DFT results

LDA gives monoclinic Si3Ge8C (space group Pm, monoclinic) a mean distance from the Si site to its first shell of neighbours of 2.300 Å.